Simulation summary

According to ωB97M-V//ωB97X-D3(BJ), the gas-phase dissociation Ti(NH2)(NMe2)2⁺ → Ti(NMe2)2 + NH2⁺ (remark: not checked against measurements) has a dissociation energy at 0 K of 9.30 eV.
At the RPBE//rev-vdW-DF2 level, the conversion of adsorbed Rh(C<sub>2</sub>H<sub>5</sub>)(PF<sub>3</sub>)<sub>2</sub> and adsorbed hydrogen into adsorbed Rh(PF<sub>3</sub>)<sub>2</sub> and adsorbed C<sub>2</sub>H<sub>6</sub> on Rh(111) shows an activation barrier from the separately adsorbed reactants of 0.66 eV.
At the ωB97M-V//ωB97X-D3(BJ) level, bond breaking in a free ScH molecule to give neutral Sc and H atoms (remark: not checked against measurements; a ground state's spin is unsure; spin-contaminated) shows a bond dissociation energy at 0 K of 2.28 eV.
According to r2SCAN+rVV10, an antipolar Pbca ZrO<sub>2</sub> (010) slab in vacuum (8 cation layers) (clean slab, indexed to a 10.1 × 5.3 × 5.1 Å bulk cell) (remark: not checked against measurements) has an effective coordination number in cation layer 1 (counted from the surface, mean of both faces) of 5.2, an effective coordination number in cation layer 2 (counted from the surface, mean of both faces) of 6.7, an effective coordination number in cation layer 3 (counted from the surface, mean of both faces) of 6.9 and an effective coordination number in cation layer 4 (counted from the surface, mean of both faces) of 6.8.
According to a collision-limit estimate on r2SCAN-D4//PBE0-D3(BJ), the gas-phase reaction In(vinyl)3 → In(vinyl)2 + vinyl (remark: not checked against measurements) has a log10 of an upper bound on the high-pressure rate constant in s⁻¹ (200 °C) of -10.3, a log10 of an upper bound on the high-pressure rate constant in s⁻¹ (300 °C) of -5.0 and a log10 of an upper bound on the high-pressure rate constant in s⁻¹ (400 °C) of -1.3.
According to binary-encounter-Bethe (BEB) theory on Hartree-Fock orbitals with an ωB97M-V threshold, gaseous ReO (name: rhenium monoxide) (remark: not checked against measurements; Hartree-Fock's electronic state may differ from DFT's; a ground state's spin is unsure; lacks the spin-orbit correction) has a peak total electron-impact ionization cross section of 6.34 Å² and an electron energy at the peak of the ionization cross section of 73 eV.
According to r2SCAN-D4//ωB97X-D3(BJ), the gas-phase dissociative ionization e⁻ + ZnCl2(OMe2) → ZnCl2⁺ + Me2O + 2 e⁻ (remark: not checked against measurements) has a thermochemical threshold energy at 0 K of 11.98 eV.
According to ωB97M-V//ωB97X-D3(BJ), the gas-phase dissociation SiF(OEt)⁻ → Si(OEt) + F⁻ (remark: not checked against measurements; the ion is at best metastable) has a dissociation energy at 0 K of 3.13 eV.
According to r2SCAN ΔSCF on r2SCAN+rVV10 geometries, a surface Co atom (bonded to 9 Co, and to Cl of the adsorbate; 0.1 Å above the adsorbate-free surface's top heavy atom; one of 3 alike) beside reacted SiMe3Cl (split into C2H6Si (on Co), CH3 (on Co) and Cl (on Co)) on clean Co(0001) surface (θ = 1.19 nm⁻²) (remark: its lab check passed, but had no case like this; other products may be lower; about the mean of a spin-split line) has a core-level Co 2p3/2 binding-energy shift (relative to the substrate's own line) of -0.10 eV, an initial-state part of the Co 2p3/2 shift (relative to the substrate's own line) of -0.14 eV and a final-state (screening) part of the Co 2p3/2 shift (relative to the substrate's own line) of 0.04 eV.
At the r2SCAN on r2SCAN+rVV10 geometries level, one triplet O2 molecule in hydrogenated amorphous silicon carbide (SiC:H) with 42% H (modelled as Si40C44H60) (at one cell's bottleneck, centred 1.66 Å from the nearest atom of the undisturbed glass, closest contact O to H 1.99 Å) (remark: not checked against measurements; the glass is a bond-switching model; the search can miss sites where the gas takes an electron or reacts) shows a barrier to permeation (highest point of the easiest path through the glass, relative to the free gas) of 1.05 eV and a barrier to diffusion (highest point of the easiest path through the glass, relative to the lowest site) of 0.94 eV.
According to transition-state theory on r2SCAN+rVV10, the reaction Si3H8 → SiH2(SiH3)* + SiH3* (opening one of the surface's Si-O bonds) on dried amorphous SiO<sub>2</sub> with 1.4 × 10¹⁴ free OH/cm² and strained, exposed surface Si (in-plane cell area 1.45 nm², pressure of the gas 10 Pa) (remark: this method missed its lab check on sticking probabilities; one patch of a glass that a learned potential made; the slab has a lower form; with estimated vibrations) has a log10 of the net rate per site in s⁻¹, ignoring competing reactions (150 °C) of -9.2, a log10 of the net rate per site in s⁻¹, ignoring competing reactions (250 °C) of -7.7, a log10 of the net rate per site in s⁻¹, ignoring competing reactions (350 °C) of -6.7 and a log10 of the net rate per site in s⁻¹, ignoring competing reactions (450 °C) of -6.0.
According to ωB97X-D3(BJ), gaseous Co(CO)(NO)(PF3)⁺ (doublet, cation of: carbonyl(nitrosyl)(trifluorophosphine)cobalt) has a Hirshfeld charge on the Co atom of 0.27 e, a Hirshfeld charge on the carbonyl ligand of 0.20 e, a Hirshfeld charge on the nitrosyl ligand of 0.22 e, a Hirshfeld charge on the trifluorophosphine ligand of 0.31 e, a Hirshfeld spin population on the Co atom of 1.76 and a Hirshfeld spin population on the carbonyl ligand of 0.01.
At the r²SCAN level, an O atom (bonded to 2 In and 2 Zn; 3.92 Å from the defect) at an O vacancy holding one H (charge -1; as H on metal; the missing O was bonded to 1 In and 3 Zn; nearest metals Zn at 1.5 Å, Zn at 2.0 Å, Zn at 2.1 Å, In at 2.1 Å and In at 3.5 Å) in a-InZnO (In:Zn = 1:3) (remark: such values missed their lab check; a learned potential made the glass; it may ionize in a larger cell; metals trap two of the electrons, and in HSE06 such forms are almost never as stable as charge +1; the sign means little, as η is near 1) shows a quadrupole coupling C_Q of ¹⁷O of 2.54 MHz and a field-gradient asymmetry η of 0.97.
According to r2SCAN-D4//ωB97X-D3(BJ), the gas-phase dissociation Si(OMe)3(StBu) → Si(OMe)2(StBu) + OCH3 (remark: not checked against measurements) has a bond dissociation energy at 0 K of 4.81 eV.
At the HSE06 level, vacant O site near the junction of SiO<sub>2</sub> with the (111) surface of Si (d = 2.2 Å from interface 2 into a-SiO<sub>2</sub>, local coordination 2 × Si) (remark: one site in one model) shows a net spin moment (charge state +2) of 0.00 μB and a shortest distance across the vacancy, Si-Si (charge state +2) of 4.82 Å.
At the rev-vdW-DF2//r2SCAN+rVV10 level, a full inhibitor layer of phenylphosphonic acid (bound by PhPO3H2 → PC6H6O3* + ½ H2) on clean Mo(110) surface (1.54 nm² supercell, coverage of 2.0 molecules/nm²) (remark: r2SCAN+rVV10 missed its lab check on layers' densities and losses) shows a mean reaction energy per molecule of -4.94 eV and a reaction energy of putting back the most weakly held molecule of -5.11 eV.